Simulation summary

formula, symmetry, system, functional, remark, result
β-Ga2O3, C2/m, "substitutional Mg on the Ga site, charge 0, spin 1/2, on the Ga site with 6 O at a mean 2.00 Å, about C1 symmetry, nucleus: O with 3 Ga at 1.84 to 1.96 Å, 3.05 Å from the atom with the most spin", r²SCAN on HSE06 geometries, in a test radical the isotropic part was over 25% off the all-electron value, ¹⁷O isotropic hyperfine coupling constant -6.27 MHz; ¹⁷O anisotropic hfi parameter (A∥ − a)/2 -6.38 MHz
Ti3B4 (titanium boride), Immm, -, TASK, not checked against measurements, ballistic conductance per unit area across the (111) plane 0.609 ×10¹⁵ S/m²; average Sharvin conductance per unit area over all plane orientations 0.535 ×10¹⁵ S/m²
amorphous TiO2 with 4.1 OH/nm², -, "bis(ethylcyclopentadienyl)ruthenium adsorbed on a full inhibitor layer of aniline (bound by aniline + OH* → C6H6N* + H2O; 2.7 per nm²), less one molecule per cell,, 1.46 nm² cell, gas at 10 Pa", transition-state theory on rev-vdW-DF2//r²SCAN+rVV10, not checked against measurements; one patch of a glass that a learned potential made; with estimated vibrations, "log10 θ_eq of the intact molecule at 250 °C, neglecting reactions -5.5"
cobalt–tin neutral-atom pair in isolation, -, "lowest electronic state found, spin-unrestricted", scalar-relativistic PBE0, unlike r2SCAN's, excess of α over β electrons at an interatomic distance of 0.5 Å 1; excess of α over β electrons at an interatomic distance of 1.2 Å 3; excess of α over β electrons at an interatomic distance of 1.5 Å 3
(310) twin boundary in monoclinic HfO2, -, -, DFT (PBEsol), not checked against measurements; a lower structure may exist, grain boundary energy 1.666 J/m^2
amorphous In-Ga-Zn oxide (In:Ga:Zn = 2:2:1), -, "O atom (bonded to 2 Ga and 1 Zn; 3.13 Å from the defect) at interstitial H (charge -1; as a hydroxyl; nearest metals Zn at 2.4 Å, Ga at 2.5 Å, In at 2.5 Å, In at 3.0 Å and Ga at 3.2 Å)", r2SCAN meta-GGA, "not checked against measurements; a learned potential made the glass; it may ionize in a larger cell; metals trap two of the electrons, and in HSE06 such forms are almost never as stable as charge +1; without the cell's charged background, about 0.2 eV higher per unit of positive charge; with the core hole its sign may differ", O 1s XPS binding energy shift (initial-state approximation) referenced to the mean of all O sites in the defect-free film -0.13 eV; change in the atom's initial-state O 1s binding energy on introducing the defect 0.00 eV
amorphous SiO2 with 4.1 OH per nm², -, "reaction O-H* + SiMe3(OMe) → O-SiMe3* + MeOH (SiMe3(OMe) = methoxytrimethylsilane), 1.45 nm² cell, gas at 10 Pa", transition-state theory on optB88-vdW//r²SCAN+rVV10, r2SCAN+rVV10 missed its lab check on sticking probabilities; one patch of a glass that a learned potential made; the slab has a lower form, "log10 of the net turnover frequency in s⁻¹ at 150 °C, neglecting competing reactions -7.1; log10 of the net turnover frequency in s⁻¹ at 250 °C, neglecting competing reactions -6.1; log10 of the net turnover frequency in s⁻¹ at 350 °C, neglecting competing reactions -5.5; log10 of the net turnover frequency in s⁻¹ at 450 °C, neglecting competing reactions -5.1"
gas-phase bond fission of MoO2I2 yielding MoO2I + I, -, -, r²SCAN-D4//ωB97X-D3(BJ), not checked against measurements, "bond strength (BDE, 0 K) 3.04 eV"
Pd2B (palladium boride), Pnnm, -, r²SCAN with spin–orbit coupling + Boltzmann transport, the same calculation in r2SCAN missed its lab check, "electrical resistivity due to phonon scattering at 295 K, current along a 10.5 μΩ-cm; ρ_b(295 K), phonon-limited 7.86 μΩ-cm; electrical resistivity due to phonon scattering at 295 K, current along c 23.1 μΩ-cm; average electrical resistivity over crystal directions at 295 K, phonon scattering only 11.3 μΩ-cm"
TaB2 (tantalum boride), P6/mmm, Cu_i diffusion, HSE06 on r²SCAN geometries, not checked against measurements; a hybrid on so coarse a k-mesh is unreliable in a metal, E_m (3D) 3.63 eV
Al-for-Nb substitution in amorphous Ni60Nb40, -, mean over sites, r2SCAN meta-GGA, this method missed its lab check; a learned potential made the glass; only 2 sites gave a value; sites were chosen for an easy hop of the host's atom, relative activation energy for vacancy hopping vs Nb (barrier difference less binding) -0.26 eV
wurtzite AlN with Gd on 41.7% of the cation sites, -, "stress-free, one quasi-random Al28Gd20N48 cell", r²SCAN+rVV10, -, mean Bader charge on Al atoms 2.47 e; mean Bader charge on Gd atoms 1.85 e; mean Bader charge on N atoms -2.21 e